Computed values

According to HSE06, Rb2TeO2F4 (space group C2/m) has a shortest interatomic distance d_min of 1.796 angstrom.
According to HSE06, IrCuS2 (space group C2/m, No. 12) has a shortest interatomic distance d_min of 2.194 angstrom.